DFT results

r2SCAN and r2SCAN+rVV10 gives monoclinic Ge2 P2 S6 (Pc) (remark: signs depend on the cell's orientation) a clamped-ion electro-optic coefficient r<sub>21</sub> of -0.95 pm/V, a clamped-ion electro-optic coefficient r<sub>11</sub> of -1.57 pm/V, a clamped-ion electro-optic coefficient r<sub>62</sub> of -0.85 pm/V, a clamped-ion electro-optic coefficient r<sub>33</sub> of -1.05 pm/V, a clamped-ion electro-optic coefficient r<sub>23</sub> of -0.30 pm/V and a clamped-ion electro-optic coefficient r<sub>51</sub> of -0.54 pm/V.
r2SCAN predicts that CuWO4 (P-1) (at 300 K) has a phonon frequency at 50% of cumulative κ<sub>lat</sub> (grain size 100 nm) of 57 cm⁻¹ and a phonon frequency at 90% of cumulative κ<sub>lat</sub> (grain size 100 nm) of 247 cm⁻¹.